Simulation summary

Q: What does PBE0 give for Si on Al's site next to a vacancy of Al in α-Al2O3 in R-3c (remark: Si_Al–v_Al(+2) can rearrange into a lower defect; the host may rearrange around Si_Al–v_Al(+2); Si_Al–v_Al can rearrange into a lower defect; the host may rearrange around v_Al(+1); v_Al can rearrange into a lower defect)?
A: The binding energy (Si<sub>Al</sub><sup>1+</sup> + Vac<sub>Al</sub><sup>1+</sup> ⇌ (Si<sub>Al</sub>-Vac<sub>Al</sub>)<sup>2+</sup>, > 0 is attractive) is 0.10 eV.

Task: estimate the HSE06 result for Ge at the Si position neighboring Ga at the Si position (Ge<sub>Si</sub>–Ga<sub>Si</sub>) in 4H-SiC in No. 186.
Answer: binding energy (Ga<sub>Si</sub><sup>0</sup> + Ge<sub>Si</sub><sup>0</sup> ⇌ (Ga<sub>Si</sub>-Ge<sub>Si</sub>)<sup>0</sup>, > 0 is attractive) -0.04 eV and binding energy (Ga<sub>Si</sub><sup>1-</sup> + Ge<sub>Si</sub><sup>0</sup> ⇌ (Ga<sub>Si</sub>-Ge<sub>Si</sub>)<sup>1-</sup>, > 0 is attractive) -0.05 eV

Q: What does r2SCAN give for C on O's site next to La on Hf's site in monoclinic HfO2 in P21/c?
A: The binding energy (C<sub>O</sub><sup>4+</sup> + La<sub>Hf</sub><sup>1-</sup> ⇌ (C<sub>O</sub>-La<sub>Hf</sub>)<sup>3+</sup>, > 0 is attractive) is 1.81 eV, the binding energy (C<sub>O</sub><sup>3+</sup> + La<sub>Hf</sub><sup>1-</sup> ⇌ (C<sub>O</sub>-La<sub>Hf</sub>)<sup>2+</sup>, > 0 is attractive) is 1.35 eV, the binding energy (C<sub>O</sub><sup>1+</sup> + La<sub>Hf</sub><sup>1-</sup> ⇌ (C<sub>O</sub>-La<sub>Hf</sub>)<sup>0</sup>, > 0 is attractive) is 0.96 eV, the binding energy (C<sub>O</sub><sup>0</sup> + La<sub>Hf</sub><sup>1-</sup> ⇌ (C<sub>O</sub>-La<sub>Hf</sub>)<sup>1-</sup>, > 0 is attractive) is 0.77 eV, the binding energy (C<sub>O</sub><sup>1-</sup> + La<sub>Hf</sub><sup>1-</sup> ⇌ (C<sub>O</sub>-La<sub>Hf</sub>)<sup>2-</sup>, > 0 is attractive) is -0.01 eV and the binding energy (C<sub>O</sub><sup>2-</sup> + La<sub>Hf</sub><sup>1-</sup> ⇌ (C<sub>O</sub>-La<sub>Hf</sub>)<sup>3-</sup>, > 0 is attractive) is -0.88 eV.

Task: estimate the HSE06 result for F at the N position neighboring C at the Ga position (F<sub>N</sub>–C<sub>Ga</sub>) in wurtzite GaN in No. 186.
Answer: binding energy (C<sub>Ga</sub><sup>1+</sup> + F<sub>N</sub><sup>2+</sup> ⇌ (C<sub>Ga</sub>-F<sub>N</sub>)<sup>3+</sup>, > 0 is attractive) 1.07 eV, binding energy (C<sub>Ga</sub><sup>1+</sup> + F<sub>N</sub><sup>1+</sup> ⇌ (C<sub>Ga</sub>-F<sub>N</sub>)<sup>2+</sup>, > 0 is attractive) 1.81 eV and binding energy (C<sub>Ga</sub><sup>1+</sup> + F<sub>N</sub><sup>0</sup> + e⁻ ⇌ (C<sub>Ga</sub>-F<sub>N</sub>)<sup>0</sup>, > 0 is attractive) 1.63 eV

Task: estimate the r2SCAN result for Cl on O's site next to S on O's site in beta-Ga2O3 in C2/m (remark: Cl_O–S_O(+5) may not be converged; S_O(+4) may not be converged; the host may rearrange around S_O(+4)).
Answer: binding energy (Cl<sub>O</sub><sup>1+</sup> + S<sub>O</sub><sup>4+</sup> ⇌ (Cl<sub>O</sub>-S<sub>O</sub>)<sup>5+</sup>, > 0 is attractive) -0.87 eV

Task: estimate the HSE06 result for Sc at the Zr position neighboring Nb at the Zr position (Sc<sub>Zr</sub>–Nb<sub>Zr</sub>) in monoclinic ZrO<sub>2</sub> in No. 14.
Answer: binding energy (E<sub>F</sub> = E<sub>v</sub> + E<sub>g</sub>/2, > 0 is attractive) 0.27 eV, binding energy (n-type limit, E<sub>F</sub> = E<sub>c</sub>, > 0 is attractive) -0.15 eV and binding energy (neutral defects, > 0 is attractive) 3.47 eV

Q: What does PBE0 give for interstitial K neighboring C at the O position (K<sub>i</sub>–C<sub>O</sub>) in alpha-quartz SiO<sub>2</sub> (remark: C_O–K_i(+3) may not be converged; the host may rearrange around C_O–K_i(+3))?
A: The binding energy (C<sub>O</sub><sup>2+</sup> + K<sub>i</sub><sup>1+</sup> ⇌ (C<sub>O</sub>-K<sub>i</sub>)<sup>3+</sup>, > 0 is attractive) is -1.12 eV.

Q: What does PBE0 give for Al on Hf's site next to Si on Hf's site in HfZrO4 in Pc (an ordered alloy) (remark: the host may rearrange around Al_Hf–Si_Hf(+2); the host may rearrange around Al_Hf(+1))?
A: The binding energy (Al<sub>Hf</sub><sup>1+</sup> + Si<sub>Hf</sub><sup>1+</sup> ⇌ (Al<sub>Hf</sub>-Si<sub>Hf</sub>)<sup>2+</sup>, > 0 is attractive) is 0.64 eV.

Task: estimate the r2SCAN result for interstitial O neighboring interstitial C (O<sub>i</sub>–C<sub>i</sub>) in diamond cubic Si.
Answer: binding energy (C<sub>i</sub><sup>1+</sup> + O<sub>i</sub><sup>0</sup> ⇌ (C<sub>i</sub>-O<sub>i</sub>)<sup>1+</sup>, > 0 is attractive) 1.56 eV and binding energy (C<sub>i</sub><sup>0</sup> + O<sub>i</sub><sup>0</sup> ⇌ (C<sub>i</sub>-O<sub>i</sub>)<sup>0</sup>, > 0 is attractive) 1.51 eV

Task: estimate the HSE06 result for interstitial H neighboring Ti at the Al position (H<sub>i</sub>–Ti<sub>Al</sub>) in wurtzite AlN in No. 186.
Answer: binding energy (Ti<sub>Al</sub><sup>1+</sup> + H<sub>i</sub><sup>1+</sup> ⇌ (Ti<sub>Al</sub>-H<sub>i</sub>)<sup>2+</sup>, > 0 is attractive) -0.59 eV, binding energy (Ti<sub>Al</sub><sup>1+</sup> + H<sub>i</sub><sup>1-</sup> ⇌ (Ti<sub>Al</sub>-H<sub>i</sub>)<sup>0</sup>, > 0 is attractive) 1.33 eV, binding energy (Ti<sub>Al</sub><sup>0</sup> + H<sub>i</sub><sup>1-</sup> ⇌ (Ti<sub>Al</sub>-H<sub>i</sub>)<sup>1-</sup>, > 0 is attractive) 0.72 eV and binding energy (Ti<sub>Al</sub><sup>1-</sup> + H<sub>i</sub><sup>1-</sup> ⇌ (Ti<sub>Al</sub>-H<sub>i</sub>)<sup>2-</sup>, > 0 is attractive) 0.09 eV

Q: What does PBE0 give for a Mg vacancy defect neighboring B at the Mg position (Vac<sub>Mg</sub>–B<sub>Mg</sub>) in MgO in No. 225?
A: The binding energy (B<sub>Mg</sub><sup>1+</sup> + Vac<sub>Mg</sub><sup>1+</sup> ⇌ (B<sub>Mg</sub>-Vac<sub>Mg</sub>)<sup>2+</sup>, > 0 is attractive) is 0.74 eV, the binding energy (B<sub>Mg</sub><sup>1+</sup> + Vac<sub>Mg</sub><sup>0</sup> ⇌ (B<sub>Mg</sub>-Vac<sub>Mg</sub>)<sup>1+</sup>, > 0 is attractive) is 1.04 eV, the binding energy (B<sub>Mg</sub><sup>1+</sup> + Vac<sub>Mg</sub><sup>1-</sup> ⇌ (B<sub>Mg</sub>-Vac<sub>Mg</sub>)<sup>0</sup>, > 0 is attractive) is 1.46 eV and the binding energy (B<sub>Mg</sub><sup>1+</sup> + Vac<sub>Mg</sub><sup>2-</sup> ⇌ (B<sub>Mg</sub>-Vac<sub>Mg</sub>)<sup>1-</sup>, > 0 is attractive) is 1.87 eV.

Task: estimate the HSE06 result for Si at the In position neighboring Si at the In position (Si<sub>In</sub>–Si<sub>In</sub>) in zincblende InP in No. 216.
Answer: binding energy (p-type limit, E<sub>F</sub> = E<sub>v</sub>, > 0 is attractive) -0.41 eV, binding energy (E<sub>F</sub> = E<sub>v</sub> + E<sub>g</sub>/2, > 0 is attractive) -0.41 eV, binding energy (n-type limit, E<sub>F</sub> = E<sub>c</sub>, > 0 is attractive) -0.41 eV and binding energy (neutral defects, > 0 is attractive) -0.41 eV

Q: What does HSE06 give for Zr at the In position neighboring Ge at the In position (Zr<sub>In</sub>–Ge<sub>In</sub>) in bixbyite In<sub>2</sub>O<sub>3</sub> in No. 206?
A: The binding energy (Ge<sub>In</sub><sup>1+</sup> + Zr<sub>In</sub><sup>1+</sup> ⇌ (Ge<sub>In</sub>-Zr<sub>In</sub>)<sup>2+</sup>, > 0 is attractive) is -0.29 eV.